| compound | symmetry | method | remark | CoNi2Si6–CoPt2Si6 mixing energy (Immm endmembers as reference) [meV per atom] |
|---|---|---|---|---|
| CoNiPtSi6 | Imm2, #44 | DFT-r2SCAN | doubtful: it includes the strain energy of another functional's geometry | 13.53 |